Simulation summary

crystal	symmetry	method	remark	energy relative to the composition-weighted average of YAg2In and YAu2In in their Fm-3m forms [meV/atom]
YAgAuIn	I-4m2	r2SCAN+rVV10	doubtful: it includes the strain energy of another functional's geometry	-12.99